{"formula": "K2GdAlTe4", "sg": "I-42m", "xc": "r2SCAN", "largest local moment [Bohr magnetons]": 7.05, "volume magnetization μ_0M [T]": 0.29, "E(lowest non-FM order) − E(FM) [meV per magnetic atom]": 0.0}
{"formula": "MoIrPtAl7", "sg": "I4mm", "xc": "r2SCAN", "largest local moment [Bohr magnetons]": 0.81, "volume magnetization μ_0M [T]": 0.07, "absolute spin polarisation at the Fermi level [%]": 1, "E(lowest non-FM order) − E(FM) [meV per magnetic atom]": 9}
{"formula": "MnFe2B", "sg": "Pnma", "xc": "PBE", "largest local moment [Bohr magnetons]": 1.77, "volume magnetization μ_0M [T]": 1.19, "absolute spin polarisation at the Fermi level [%]": 62, "E(lowest non-FM order) − E(FM) [meV per magnetic atom]": 0.0}
{"formula": "BaCrO3", "sg": "P63/mmc", "xc": "r2SCAN+rVV10", "remark": "the magnetic order is undecided", "largest local moment [Bohr magnetons]": 1.67, "volume magnetization μ_0M [T]": 0.35, "absolute spin polarisation at the Fermi level [%]": 100, "E(lowest non-FM order) − E(FM) [meV per magnetic atom]": 4}